{"compound": "bare tetragonal W₂N(001), β-Mo₂N-type", "system": "MoO2Cl2 adsorbed on a full inhibitor layer of (dimethylamino)trimethylsilane (bound by SiMe3(NMe2) → SiC5H14N* + ½ H2; 2.0 per nm²), A = 1.46 nm² per cell", "method": "optB88-vdW//r2SCAN+rVV10", "remark": "not checked against measurements; its electronic state is in doubt; the slab has a lower form", "molecular E_ads, negative for exothermic adsorption [eV]": -5.48}
{"compound": "non-crystalline RuO₂ skin on Ru(0001) carrying 3.8 OH groups per nm² (native oxide of ruthenium, modelled)", "system": "reaction AlMe2(OiPr) → AlMe(OiPr)* + Me* (AlMe2(OiPr) = isopropoxodimethylaluminium), A = 1.57 nm² per cell", "method": "r2SCAN+rVV10", "remark": "a structure isn't fully relaxed; one patch of a glass that a learned potential made; the reference surface relaxed to a lower form", "Bader charge of the reacting Ru atom at the transition state [e]": 1.26, "Bader charge of the reacting O atom at the transition state [e]": -0.90, "Bader charge of the reacting Al atom at the transition state [e]": 2.48, "Bader charge of the reacting C atom at the transition state [e]": -0.19}
{"compound": "hydroxylated wz-ZnO(0001) slab with a bridging OH surface density of 5.6 nm⁻²", "system": "reaction Ru(dmbd)(CO)3 → Ru(dmbd)(CO)2* + CO (Ru(dmbd)(CO)3 = tricarbonyl(2,3-dimethylbutadiene)ruthenium), A = 1.08 nm² per cell", "method": "optB88-vdW//r2SCAN+rVV10", "remark": "r2SCAN+rVV10 missed its lab check on barriers; a lower, reacted state exists; the polar slab has an unscreened field", "activation barrier relative to the adsorbed state [eV]": 1.25}
{"compound": "bare Cu(111)", "system": "bis(ethylcyclopentadienyl)ruthenium adsorbed on a full inhibitor layer of butylphosphonic acid (bound by BuPO3H2 → PC4H10O3* + ½ H2; 5.4 per nm²), less one molecule per cell,, 1.48 nm² cell, gas at 10 Pa", "method": "transition-state theory on optB88-vdW//r2SCAN+rVV10", "remark": "not checked against measurements; the reference layer relaxed to a lower form; with estimated vibrations", "base-10 logarithm of the equilibrium fractional coverage of the intact adsorbate at 250 °C, without reactions": -8.0}
{"compound": "a-SiO₂ (4.1 OH/nm²)", "system": "reaction O-H* + NiCp2 → O-Ni(C5H5)* + CpH (NiCp2 = bis(cyclopentadienyl)nickel), A = 1.45 nm² per cell", "method": "rev-vdW-DF2//r2SCAN+rVV10", "remark": "r2SCAN+rVV10 missed its lab check on barriers; one patch of a glass that a learned potential made; the reference surface relaxed to a lower form; the slab has a lower form", "transition-state energy relative to the separated reactants [eV]": 0.28}
{"compound": "bare Ru(0001)", "system": "TiBr4 adsorbed on a full inhibitor layer of (dimethylamino)trimethylsilane (bound by SiMe3(NMe2) → SiC5H14N* + ½ H2; 1.9 per nm²), 1.57 nm² cell", "method": "transition-state theory on optB88-vdW//r2SCAN+rVV10", "remark": "not checked against measurements; it binds more strongly between the inhibitors; the adsorbed precursor is ionized, so this holds only at about one per cell; with estimated vibrations", "Arrhenius activation energy of molecular desorption at 400 °C [eV]": 0.74, "log10 of the rate constant for non-dissociative desorption in s⁻¹ at 250 °C": 9.7, "log10 of the rate constant for non-dissociative desorption in s⁻¹ at 400 °C": 11.3, "log10 of the rate constant for non-dissociative desorption in s⁻¹ at 550 °C": 12.3}
{"compound": "bare (110) face of tungsten", "system": "reaction [C4H9S]* + Al(iBu)3 → iBu* + [C4H9S]Al(iBu)2 (Al(iBu)3 = triisobutylaluminium) at a full inhibitor layer of butanethiol (bound by BuSH → C4H9S* + ½ H2; 6.1 per nm²), A = 1.48 nm² per cell", "method": "r2SCAN+rVV10", "remark": "not checked against measurements; an inhibitor lifts off the surface, over an unknown barrier; from a constrained structure, not a true saddle", "transition-state energy relative to the separated reactants [eV]": 5.44, "activation barrier relative to the adsorbed state [eV]": 5.98}
{"compound": "hydroxylated monoclinic HfO₂(-111) slab with a terminal OH density of 2.3 nm⁻² and a bridging OH density of 2.3 nm⁻²", "system": "bis(ethylcyclopentadienyl)ruthenium adsorbed on a full inhibitor layer of (dimethylamino)trimethylsilane (bound by SiMe3(NMe2) + H* → SiC3H9* + C2H7N; 3.1 per nm²), less one molecule per cell,, surface cell area 1.31 nm², p = 10 Pa", "method": "transition-state theory on ωB97M-V//r2SCAN+rVV10", "remark": "not checked against measurements; the reference layer relaxed to a lower form; with estimated vibrations", "base-10 logarithm of the equilibrium fractional coverage of the intact adsorbate at 250 °C, without reactions": -6.4}
{"compound": "clean (100) surface of TiN", "system": "reaction C4H7O* + H2O → butanal + OH* at a full inhibitor layer of butanal (bound by butanal → C4H7O* + ½ H2; 5.6 per nm²), A = 1.78 nm² per cell", "method": "r2SCAN+rVV10", "Bader charge of the reacting C atom at the transition state [e]": -0.16, "Bader charge of the reacting H atom at the transition state [e]": 0.38}
{"compound": "θ-TaN(0001) with a complete NH layer occupying the sites of the next N layer", "system": "(dimethylamino)trimethylsilane adsorbed, A = 0.89 nm² per cell", "method": "transition-state theory on r2SCAN+rVV10", "remark": "not checked against measurements; a structure isn't fully relaxed", "Arrhenius activation energy of molecular desorption at 250 °C [eV]": 0.57, "log10 of the frequency factor for molecular desorption in s⁻¹ at 250 °C": 17.4, "log10 of the rate constant for non-dissociative desorption in s⁻¹ at 150 °C": 10.6, "log10 of the rate constant for non-dissociative desorption in s⁻¹ at 250 °C": 12.0, "log10 of the rate constant for non-dissociative desorption in s⁻¹ at 350 °C": 12.8}
{"compound": "wurtzite CoO(0001) with 5.7 bridging OH per nm² (a model of native cobalt oxide)", "system": "reaction Ru(tmm)(CO)3 → Ru(tmm)(CO)2* + CO (Ru(tmm)(CO)3 = tricarbonyl(trimethylenemethane)ruthenium) at a full inhibitor layer of 3-hexyne (bound by hexyne + H* → C6H11*; 2.8 per nm²), surface cell area 1.40 nm², p = 10 Pa", "method": "transition-state theory on rev-vdW-DF2//r2SCAN+rVV10", "remark": "not checked against measurements; from a constrained structure, not a true saddle; this method nearly closes the oxide's gap; with estimated vibrations", "common logarithm of the forward reaction rate coefficient (per second, from the adsorbed state) at 250 °C": -27.3}
{"compound": "amorphous MoO3 with 4.1 OH per nm² (a model of molybdenum's native oxide), carrying the product of Ru(chd)(CO)3 → Ru(chd)(CO)2* + CO", "system": "reaction Ru(chd)(CO)2* + H2 → RuH(CO)2(chd·H)*, surface cell area 1.46 nm², p = 10 Pa", "method": "transition-state theory on HSE06-D3(BJ)//r2SCAN+rVV10", "remark": "not checked against measurements; its electronic state is in doubt; one patch of a glass that a learned potential made; the precursor's own reaction is doubtful; the product can fall back, so it assumes a further step that takes 1 s; with estimated vibrations", "log10(r_net / s⁻¹) per site at 150 °C, competing reactions neglected": -7.2, "log10(r_net / s⁻¹) per site at 250 °C, competing reactions neglected": -7.8, "log10(r_net / s⁻¹) per site at 350 °C, competing reactions neglected": -8.2, "log10(r_net / s⁻¹) per site at 450 °C, competing reactions neglected": -8.6}
{"compound": "bare Mo(110)", "system": "reaction MoCl5 → MoCl4* + Cl* at a full inhibitor layer of butyltrihydroxysilane (bound by Si(nBu)(OH)3 → SiC4H11O3* + ½ H2; 5.2 per nm²), less one molecule per cell,, 1.54 nm² cell, gas at 10 Pa", "method": "transition-state theory on rev-vdW-DF2//r2SCAN+rVV10", "remark": "not checked against measurements; each molecule is taken to wait as the bound ion; from a constrained structure, not a true saddle; the adsorbed precursor is ionized, so this holds only at about one per cell; the reference layer relaxed to a lower form; the top is only an upper limit; the top may be a constrained point on the way into the layer; with estimated vibrations", "Arrhenius activation energy of the reaction from the adsorbed state at 400 °C [eV]": 1.46, "common logarithm of the forward reaction rate coefficient (per second, from the adsorbed state) at 400 °C": 1.0, "log10 of the forward turnover frequency in s⁻¹ at 400 °C, neglecting the reverse reaction": -1.8}
{"compound": "OH-terminated hexagonal La₂O₃(0001) at a coverage of 10.0 OH nm⁻²", "system": "reaction O-H* + MoO2Cl2 → O-MoOCl2(OH)*, A = 1.20 nm² per cell", "method": "ωB97M-V//r2SCAN+rVV10", "remark": "r2SCAN+rVV10 missed its lab check on barriers; a higher saddle may lie on the way; includes a surface proton's move; other bonds change too; the saddle may be that of another motion; the slab has a lower form; the surface has many forms, and lower ones may exist", "activation barrier relative to the adsorbed state [eV]": 0.90}
{"compound": "OH/H-terminated Si₀.₅Ge₀.₅(100) (Si-OH and Ge-H on every dimer, alternating from side to side along the row)", "system": "bis(ethylcyclopentadienyl)ruthenium adsorbed, A = 1.22 nm² per cell", "method": "r2SCAN+rVV10", "remark": "not checked against measurements; one random arrangement of the alloy", "molecular E_ads, negative for exothermic adsorption [eV]": -0.99}
{"compound": "a-Al₂O₃ (7.2 OH/nm²)", "system": "WOCl4 adsorbed on a full inhibitor layer of (dimethylamino)trimethylsilane (bound by SiMe3(NMe2) + H* → SiC3H9* + C2H7N; 2.7 per nm²), less one molecule per cell,, A = 1.11 nm² per cell", "method": "rev-vdW-DF2//r2SCAN+rVV10", "remark": "not checked against measurements; one patch of a glass that a learned potential made; the adsorbed precursor has a lower state, perhaps behind a barrier; the slab has a lower form", "molecular E_ads, negative for exothermic adsorption [eV]": -1.12}